Simulation summary

Ga₄GeSb₂Te in No. 121
functional: HSE06 with spin-orbit coupling where it matters, over all directions
CBM effective mass: 0.14 m_0

LiSnP in R-3m
functional: r²SCAN
mean free path above which phonons carry half of the heat at 300 K (Boltzmann transport, r²SCAN): 23.9 nm
four-phonon scattering fraction for heat-carrying modes at 300 K from the Boltzmann transport equation with r2SCAN: 8.5 %